Calculated properties

| crystal | system | method | remark | result |
|---|---|---|---|---|
| gaseous Ir(CO)(N2) | name: carbonyl(dinitrogen)iridium | ωB97M-V//ωB97X-D3(BJ) | not checked against measurements; unsure, as CCSD(T) disagrees; includes a large, rough spin-orbit shift | vertical electron affinity 0.81 eV; adiabatic electron affinity 1.07 eV; anion vertical detachment energy 1.59 eV |
| Bi-doped tetragonal (P42/nmc) ZrO$_{2}$ with Bi on 12.5% of cation sites and compensating vacancies on 3.12% of O sites | zero pressure, one Zr$_{28}$Bi$_{4}$O$_{62}$ SQS | HSE06 hybrid DFT | not checked against measurements; the tetragonal cell is distorted, and is tetragonal only on average | mean optical permittivity 4.89 |
| substitutional Re on the Mo site in freestanding 2H-MoS$_{2}$ monolayer | - | r2SCAN+rVV10 | depends on the cell's size; such values missed their lab check | transition level above valence band (+1/0) 1.24 eV; transition level below conduction band (+1/0) 0.53 eV; transition level relative to the vacuum level (+1/0) -4.92 eV |
| stepped 4H-SiC(000-1) surface with bilayer steps, H-terminated except at the reaction site | reaction PH2* → PH* + H* (decomposition of an adsorbed fragment; the group's H moves to a surface Si atom that is two bonds from its site) at two neighbouring atoms of a step's edge (Si-PH2 and bare Si), 2.62 nm² simulation cell | transition-state theory on HSE06-D3(BJ)//r2SCAN+rVV10 | r2SCAN+rVV10 missed its lab check on barriers | log10 of the rate constant of crossing the barrier in s⁻¹ (1100 °C) 11.6; log10 of the rate constant of crossing the barrier in s⁻¹ (1350 °C) 11.8; log10 of the rate constant of crossing the barrier in s⁻¹ (1600 °C) 12.0 |